| crystal | system | theory | remark | mean bond length ⟨r⟩ of the stretching bonds [Å] | axial component of the bond's Cartesian interatomic force constant [eV/Å²] |
|---|---|---|---|---|---|
| (001) face of silicon (2×1 structure, rest of the surface covered with H) | band of the antisymmetric Ge-H stretch of GeH3 bonded to Ge (4 modes per cell) at the reacting site after the step Ge2H6(g) → GeH3* + GeH3* (at neighbouring atoms of two dimers in one row (bare Ge and bare Ge)), 2.4 nm² cell | r2SCAN+rVV10 | the product may have lower forms | 1.529 | 15.7 |